DFT results

I substituting for S (site 3 of 8) in ZrSnS4 (P3m1) (1 in 24) was studied in PBE+D3(BJ), where its substitution energy E_sub equals 0.47 eV. Within MACE-MPA-0 (machine-learned potential), Ba1 Ca1 O6 Ta2 (Fm-3m) is found to have a polycrystalline shear wave velocity of 2.951 km/s and a Debye temperature from elastic constants of 413.3 K.